DFT (r2SCAN) run on amorphous InGaZnO4 of low density (4.75 g/cm³), Zn atom (with a share of the trapped electrons; neighbours O at 2.00, 2.00 and 2.40 Å; nearest metal In at 2.61 Å; 3.88 Å from the defect) at interstitial H (charge -1; as a hydroxyl; nearest metals Zn at 2.3 Å, Ga at 2.3 Å, In at 2.6 Å, In at 2.8 Å and In at 2.8 Å) (remark: a learned potential made the glass; it may ionize in a larger cell; metals trap two of the electrons, and in HSE06 such forms are almost never as stable as charge +1; includes a lasting rearrangement of the glass) finished: change in s-orbital occupation in the atomic sphere relative to the same atom in the defect-free structure = 0.09